Calculated properties

crystal & system & functional & q_Hirshfeld per Nb atom [e] & min. signed Hirshfeld charge on one Cl atom [e] & Hirshfeld charge of the most positive chlorine atom [e] & spin population (Hirshfeld) of each niobium atom & lowest integrated spin density on a single Cl atom (Hirshfeld partitioning) & maximum Hirshfeld atomic spin population for Cl \\
\hline
gaseous [(NbCl5)2]⁺ & doublet, cation of: niobium pentachloride dimer & ωB97X-D3(BJ) & 0.71 & -0.11 & -0.01 & 0.00 & 0.00 & 0.46 \\